DFT results

hydroxylated wurtzite ZnO(0001) (5.6 bridging OH/nm²), surface Zn atom (bonded to 3 O, and to Cl of the adsorbate; 1.3 Å below the adsorbate-free surface's top heavy atom) beside the adsorbed product of the step O-SnCl3* + H2O → O-SnCl2(OH)* + HCl (earlier: SnCl4 binds at O-H and loses Cl as HCl), 0.92 nm⁻² coverage by PBEsol ΔSCF on r2SCAN+rVV10 geometries (remark: its lab check passed, but had no case like this; the slab has an unscreened polarization field; the slab's own field lowers the top's lines by roughly 0.2 eV against the substrate's; the product may have lower forms) -> core-level Zn 2p3/2 binding-energy shift (relative to the substrate's own line) 0.12 eV